Formula & Case & Method & Remark & Lowest segregation energy E_seg,min with respect to the most stable solute site in bulk Rh (negative if bound) [eV] \\
\hline
Cu at the Σ5 (310)[001] symmetric tilt grain boundary in fcc Rh & 1.09 solute atoms per nm² & r2SCAN & this method missed its lab check & -0.17 \\